Formula & Space group & System & Theory & Result \\
\hline
Bi2ZnO6 & P42/mnm & biaxial ε_∥ = +2%, (001) plane & LAK & energy difference ΔE with respect to the unstrained lattice 6.105 meV per atom; ⟨σ_∥⟩ (tension positive) 3.719 GPa \\
Mg3Sb2As2P2 & Cmm2 & -0.5% uniaxial strain parallel to [010] & MACE-MPA-0 (machine-learned potential) & energy difference ΔE with respect to the unstrained lattice 0.070 meV per atom; uniaxial stress (tension positive) -0.165 GPa \\